Calculated properties

| formula | space group | case | theory | shortest Te–B bond length, q = +2 [angstrom] | distance of the Te atom from the lattice site, charge +2 [angstrom] | shortest Te–B bond length, q = 0 [angstrom] | distance of the Te atom from the lattice site, charge 0 [angstrom] | shortest Te–B bond length, q = -2 [angstrom] | distance of the Te atom from the lattice site, charge -2 [angstrom] |
|---|---|---|---|---|---|---|---|---|---|
| B4 C1 | Cm | Te at the C position, on the 2a site with 6 B neighbours at a mean 1.74 Å | r²SCAN | 1.95 | 0.27 | 1.99 | 0.37 | 2.07 | 0.98 |